Compound & Case & Theory & Remark & Result \\
\hline
a-InGaZnO4 model prepared by cooling at 270 K/ps & O atom (bonded to 3 In and 1 Ga; 2.88 Å from the defect) at an O vacancy (charge +2; the missing O was bonded to 1 In, 1 Ga and 1 Zn; nearest metals In at 1.9 Å, Zn at 2.0 Å, Ga at 2.5 Å, Ga at 3.1 Å and Ga at 3.3 Å) & r²SCAN & such values missed their lab check; a learned potential made the glass & NQCC C_Q for ¹⁷O 2.35 MHz; electric field gradient asymmetry parameter 0.75 \\
HfO2 (polar orthorhombic Pca2₁) doped with Sr on 3.12% of the cation sublattice and charge-balanced by vacancies on 1.56% of O sites & (001) film at +1% biaxial strain, one quasi-random Hf31SrO63 cell, uniform polarization reversal through the tetragonal structure & r²SCAN+rVV10 & this method missed its lab check; the tetragonal structure is no minimum here, so the path may pass by others; real films switch at far lower fields & intrinsic coercive field for forward switching, from the steepest slope of the energy path 15.2 MV/cm; intrinsic switching field from the maximum slope of the energy path, backward 11.1 MV/cm \\